DFT results

ordered BiSBr$_{0.5}$Cl$_{0.5}$ (Pmn2$_1$, No. 31); PBE+D3(BJ); electron effective mass m* 0.42 m_0
ordered Ga$_{0.5}$AlIn$_{0.5}$O$_3$ (Pm, No. 6); DFT-PBE; electron effective mass m* 0.29 m_0